Calculated properties

compound  space group  method  result
orthorhombic KFe$_{4}$AsTe$_{3}$  Amm2, #38  r2SCAN+rVV10  net magnetic moment 0.0 μB per atom
orthorhombic LiBaMnO$_{3}$  Cmcm, #63  r2SCAN+U  volume 13 Å³ per atom
TiVF6  Fm-3m  DFT-PBE  net magnetic moment 0.0 μB per atom
cubic Ba$_{2}$YOsO$_{6}$  Fm$\bar{3}$m, #225  DFT-r2SCAN  density 7.36 g/cm³; energy above competing phases -101 meV/atom; cohesive energy 6.11 eV/atom